First-principles data

| formula | symmetry | case | method | remark | result |
|---|---|---|---|---|---|
| Zn$_{2}$HfGeO$_{6}$ | R3 | - | HSEsol | doubtful: it includes the strain energy of another functional's geometry | energy of mixing from ZnGeO3 and ZnHfO3 in the R-3 structure 32.91 meV/atom |
| TiNb$_{3}$ | Fm$\bar{3}$m | substitutional Sc on the Ti site (Sc$_{Ti}$), 1-in-8 replacement | PET-OMat-S (machine-learned potential) | - | substitution energy 0.57 eV |
| PbBi2SnO6 | R-3 | neutral Sn-on-Bi antisite, 40-atom cell, from the pure elements | PBEsol | doubtful: the cells may differ in a second way, such as a distortion that only some of them made, so their differences needn't come from the stated change | defect formation energy 0.35 eV |
| Cu$_{4}$In$_{3}$Sn$_{3}$Sb$_{2}$ | Cm | - | r2SCAN | - | volume 21.9 Å³ per atom |
| anatase TiO2 | I41/amd | K substituting for Ti, 1 in 10 | PBEsol | - | substitution energy 11.55 eV |
| ordered PbSe$_{0.5}$Te$_{0.5}$ | C2/m | neutral Se vacancy (V$_{Se}$) (site 2 of 2), 36-atom supercell, referenced to the pure elements | r2SCAN | - | defect formation energy 2.73 eV |
| CoVO$_{4}$(1 0 0) | C2/m | thickness t = 16.6 Å | LDA | doubtful: the gap is so narrow that the bands may be crossed or inverted | calculated smallest direct gap 0.283 eV |
| Ta$_{3}$Ag$_{2}$ | Fmmm | - | SevenNet-l3i5 (machine-learned potential) | - | shear modulus (Hill average) 39.43 GPa; Young's modulus (Hill average) 107.8 GPa; elastic constant C11 171.3 GPa; elastic constant C12 138.0 GPa; elastic constant C13 116.9 GPa; elastic constant C33 146.0 GPa |
| BaLaBi | I4/mmm | neutral La self-interstitial (La$_{i}$), 30-atom supercell, referenced to the pure elements | PET-MAD-S 1.6 (machine-learned potential) | - | defect formation energy 2.39 eV |
| Ba2TiMnSe6 | - | (10-10) film, about 12 Å thick, with Te for the outermost Se | LDA | doubtful | work function 4.33 eV |
| benitoite-type BaSi$_{4}$O$_{9}$ | - | substitutional Br on the O site (Br$_{O}$) (2-fold site), 1-in-18 replacement | HSE06 | - | calculated widest gap near the Fermi level 2.236 eV; calculated gap between filled and empty levels 2.112 eV; net spin moment of the cell 1 μB; largest spin moment on one atom 0.098 μB |
| Na2HgSe2 | I4/mmm | neutral Hg vacancy, 25-atom cell, from the pure elements | TM | doubtful: it includes the strain energy of another functional's geometry | defect formation energy 2.53 eV |
| NiAgCu$_{2}$Al$_{6}$ | Cm | - | r2SCAN | - | energy of formation -0.26 eV per atom |
| Ruddlesden-Popper SrGd$_{2}$Al$_{2}$O$_{7}$ | - | neutral Gd vacancy (V$_{Gd}$), 48-atom supercell, referenced to the pure elements | PBEsol | - | defect formation energy 12.03 eV |
| Ag2ZnSiTe4 | I-4 | - | HSE06 | - | calculated widest gap near the Fermi level 1.615 eV; calculated gap between filled and empty levels 1.615 eV |
| Hf$_{2}$V$_{3}$Fe | R$\bar{3}$m | substitutional Sc on the Hf site (Sc$_{Hf}$), 1-in-8 replacement | LAK | - | density of states within about 0.4 eV of the Fermi level 1.076 states/eV per atom |
| Ca$_{2}$MnSnSe$_{4}$ | P2/m | neutral Se vacancy (V$_{Se}$) (next to 3 Ca, 1 Mn and 2 Sn), 32-atom supercell, referenced to the pure elements | HSE06 | - | defect formation energy 3.40 eV |
| AlB$_{2}$ (aluminum diboride) | P6/mmm | substitutional P on the B site (P$_{B}$), 1-in-48 replacement | PET-MAD-S 1.6 (machine-learned potential) | - | substitution energy 2.62 eV |
| CaS2O6 | - | Na substituting for Ca in a sheet, 1 in 4 | LDA | - | work function 8.04 eV |
| Mo$_{2}$CrIr$_{5}$ | Amm2 | neutral C in an interstitial position (C$_{i}$), 32-atom supercell, referenced to the pure elements | MS0 | doubtful: it includes the strain energy of another functional's geometry | defect formation energy 1.94 eV |
| AgGaClBr$_{3}$ | P1 | - | PET-OMat-S (machine-learned potential) | - | volume 36.0 Å³ per atom |
| Hf$_{2}$Ge | I4/mcm | substitutional Ni on the Ge site (Ni$_{Ge}$), 1-in-8 replacement | PET-OMat-S (machine-learned potential) | - | substitution energy 1.23 eV |
| TaPd | P4/nmm | substitutional Pb on the Pd site (Pb$_{Pd}$), 1-in-16 replacement | OFR2 | - | density of states within about 0.4 eV of the Fermi level 0.681 states/eV per atom |
| ZrTi3C2S2 | P3m1 | neutral S vacancy (next to 6 Ti), 32-atom cell, from the pure elements | PBEsol | - | defect formation energy 3.86 eV |
| Mg$_{2}$RhSi | P6$_{3}$/mmc | - | HSE06 | - | density of states within about 0.2 eV of the Fermi level 0.181 states/eV per atom |
| VAlO$_{3}$(1 0 0) | P2$_{1}$/m | thickness t = 19.6 Å | HSE06 | not the ground state; doubtful: two programs disagree under PBEsol | largest spin moment on one atom 1.694 μB |
| TaCu$_{5}$(1 0 1) | P4/mmm | thickness t = 5.2 Å | r2SCAN+SOC | doubtful: it includes the strain energy of another functional's geometry | surface energy 2.07 J/m² |
| TiAu | - | film with its surfaces parallel to the (100) planes, around 14 Å in thickness | PBEsol | - | calculated band gap 0.00 eV |
| CaBi$_{2}$O$_{4}$(0 0 1) | C2/m | thickness t = 6.1 Å | r2SCAN | - | electron affinity 3.02 eV |
| Ti2SiAs3 | P-4m2 | neutral As vacancy (8-fold site), 48-atom cell, from the pure elements | r2SCAN+SOC | doubtful: it includes the strain energy of another functional's geometry | defect formation energy 1.53 eV |
| Na$_{2}$IrF$_{6}$ (sodium hexafluoroiridate(IV)) | P$\bar{3}$1m | neutral Na vacancy (V$_{Na}$), 27-atom supercell, referenced to the pure elements | r2SCAN | doubtful | defect formation energy 4.21 eV |
| wolframite-type gallium tantalate | P2/c | substitutional Ni on the Ga site (Ni$_{Ga}$), doped with 12.5% nickel | PBEsol | - | net spin moment of the cell 1 μB; largest spin moment on one atom 0.738 μB |